DFT results

compound; symmetry; case; theory; remark; result
hafnium zirconate (HfZrO4); I41/a; (110) slab, 3.6 Å slab; GGA-PBEsol; -; surface energy 0.99 J/m^2
Nb2LiO5; Pmmn; (010) slab, 12.1 Å slab; GGA-PBEsol; -; "average distance from each atom to its closest neighbor 1.903 angstrom; slab thickness between the outermost nuclei 10.71 angstrom; smallest interatomic separation 1.834 angstrom"
PbSn2Se3; P-3m1; (11-20) surface, 6.4 Å film; GGA-PBEsol; -; surface energy 0.55 J/m^2
NbTaC2; P-6m2; (11-20) slab, 5.5 Å slab; BLYP; -; mean density of states in a window of roughly ±0.2 eV centred on E_F 0.275 states/eV per atom
SnGeO4; Cmmm; N-for-O substitution (next to 1 Ge and 2 Sn), 1 out of 16; GGA-PBE; -; "total magnetization of the cell 1 μ_B; maximum local spin moment 0.551 μ_B"
MoFeGe2; P21; -; PET-OMat-S (machine-learned potential); -; average volume per atom 14.5 Å³ per atom
Sn3Se2S2O2; -; 2D slab; GGA-PBE; -; EA 4.62 eV
HgCdSSe; P3m1; (11-20) slab, 8.4 Å slab; GGA-PBE; doubtful: it includes the strain energy of another functional's geometry; surface energy 0.16 J/m^2
LaCsSi4; C2221; -; DFT-LDA; -; average volume per atom 23.5 Å³ per atom
Sn8AuPd; C222; -; GGA-PBEsol; -; E_f -0.22 eV/atom
MnCoAs2; Pmn21; (100) slab, 3.4 Å slab; GGA-PBE; -; magnetization M 0.56 μB per atom
Ru2CaBa3O9; P63/mmc; neutral vacancy on the Ru sublattice, periodic cell with 30 atoms; GGA-PBEsol; doubtful: the cell isn't fully relaxed; "total magnetization of the cell 3.087 μ_B; maximum local spin moment 0.989 μ_B"
Ga4AlSb5; R3m; (11-20) surface, 8.7 Å film; PET-OMAD-S+D3(BJ) (machine-learned potential); -; surface energy 0.79 J/m^2
ZnIn2; I4/mcm; (101) surface, 4.2 Å film; GGA-PBE; -; work function Φ 4.04 eV
Ga3In3Se4Te2; Cm; -; PBE+D3(BJ); -; direction-averaged hole mass m_h (harmonic mean) 0.133 m_0
diarsenic trisulfide (As2S3); P21/c; 2D slab, number of layers: 1; PBE+D3(BJ); -; "average distance from each atom to its closest neighbor 2.283 angstrom; thickness excluding van der Waals radii 2.683 angstrom; cell parameter a 4.202 angstrom; unit-cell edge length b 11.41 angstrom"